Computed values

DFT (r2SCAN) predicts that CoCu (P-6m2) (-1% uniaxial strain along [11-20]) has a D(E) averaged from about 0.2 eV below to about 0.2 eV above E$_{F}$ of 0.576 states/eV per atom, an average band velocity magnitude at E$_{F}$ of 4.910 10⁵ m/s, a spin polarisation near the Fermi level of -53.79 % and a maximum local spin moment of 1.979 μB.
DFT (r2SCAN) gives hexagonal niobium diboride a mean atomic volume of 9.2 Å³/atom.
DFT (r2SCAN) gives LiMgPdCd (F-43m) a mean atomic volume of 16.8 Å³/atom.
DFT-PBEsol predicts that intermetallic Fe$_{7}$Co$_{4}$Ni$_{3}$ (#99) ([110], [001] shear strain component = +1.5%) has a D(E) averaged from about 0.4 eV below to about 0.4 eV above E$_{F}$ of 1.059 states/eV per atom, a spin polarisation near the Fermi level of -68.05 %, a maximum local spin moment of 2.705 μB, an elastic strain energy of 0.953 meV/atom and a shearing stress of 1.835 GPa.
DFT-PBE gives intermetallic VZn$_{3}$ (#221) (under biaxial strain of -4.5% in the (001) plane) a theoretical bandgap energy of 0.00 eV.
DFT-PBEsol predicts that TiSi3O8 (R3m) (-3% uniaxial strain along [1-100]) has a hole conductivity effective mass (directional harmonic mean) of 1.429 m₀, an elastic strain energy of 5.876 meV/atom and a tension-positive uniaxial stress of -3.163 GPa.
PBE+D3(BJ) gives InSbNP (#156) an E$_{f}$ of 0.32 eV atom⁻¹.
DFT-PBEsol gives Zr$_{4}$Al$_{2}$CN (#164) (using the Ti$_{4}$Al$_{2}$CN cell parameters) an average distance from each atom to its closest neighbor of 2.294 Å and a mean distance d$_{avg}$ of the 3 nearest atoms from the Zr site of 2.146 Å.
DFT (LDA) gives a free-standing 2D crystal of LiSbSe$_{2}$ (in-plane ε$_{xx}$ = ε$_{yy}$ = +2%) (remark: without LO-TO splitting) an ω$_{max}$(Γ) of 305 cm⁻¹.
PET-OMAD-S (machine-learned potential) gives CsRbZrBr$_{3}$I$_{3}$ (#5) a frequency of the lowest Γ-point optical mode (negative values denote imaginary frequencies) of 16.90 cm⁻¹.
DFT-PBE predicts that ScY2AlN4 (P4mm) (remark: doubtful: the gap is so narrow that the bands may be inverted) has a m$_{e}$* of 0.20 m₀.
DFT-PBE gives a free-standing 2D crystal of silver carbide AgC$_{12}$ (remark: doubtful) a work function of 4.04 eV.
DFT-PBE gives ordered Sn$_{0.5}$Ge$_{0.5}$Se (#166) (under biaxial strain of +1.2% in the (0001) plane) an elastic strain energy of 1.789 meV/atom and an average in-plane stress (tensile positive) of 1.000 GPa.
Experiment gives MnS2 (hauserite, Pa-3) a formation enthalpy of -223.8 kJ/mol, or -0.7732 eV/atom (298.15 K). DFT (LDA) predicts that manganese disulfide (MnS$_{2}$) (#227) (remark: doubtful: it includes the strain energy of another functional's geometry) has an E$_{f}$ of -0.66 eV atom⁻¹.
RPBE predicts that intermetallic PtAu (#166) has an E$_{f}$ of 0.03 eV atom⁻¹.
DFT-PBE gives W$_{3}$MoS$_{2}$Se$_{6}$ (#6) (remark: doubtful: it includes the strain energy of another functional's geometry) an E$_{f}$ of -0.59 eV atom⁻¹.
EAM (force field) predicts that B2 W$_{0.5}$Mo$_{0.5}$ (-4.5% [111] uniaxial strain) has an elastic strain energy of 41.30 meV/atom and a tension-positive uniaxial stress of -19.62 GPa.
Experimentally, CsBr (CsCl type, Pm-3m) at ambient pressure has a band gap of 7.3 eV (mostly low-temperature values). GW (G0W0@PBE) gives CsCl-type CsBr (Pm-3m) (at 3 GPa) a theoretical minimum vertical band gap of 6.782 eV.
DFT (r2SCAN) predicts that Ca4Ni6O13 (Fmm2) has a maximum local spin moment of 1.860 μB.
DFT-PBE predicts that ZrMo3Si2Ge2 (Pmm2) (at 12 GPa) has a mass density of 7.928 g/cm³, an average distance from each atom to its closest neighbor of 2.565 Å and a mean distance d$_{avg}$ of the 12 nearest atoms from the Mo site of 2.793 Å.
r²SCAN+rVV10 predicts that Pb2ZrTiO6 (P4/mmm) (remark: doubtful: the differences between the cells may be largely numerical noise or rounding) has a hole conductivity effective mass (directional harmonic mean) of 0.481 m₀.
DFT-PBEsol predicts that Pb$_{3}$SeTe$_{2}$ (#164) has a B$_{0}$ of 48 GPa.
PET-MAD-S 1.6+D3(BJ) (machine-learned potential) predicts that Al2GaInSe6 (Cm, #8) (ε_biax = +2.4% in the (001) plane) has a mean atomic volume of 28.2 Å³/atom.
MACE-MPA-0 (machine-learned potential) gives Fe2CoNiB4 (Pm) (+3% biaxial strain in the (010) plane) a mean atomic volume of 8.0 Å³/atom.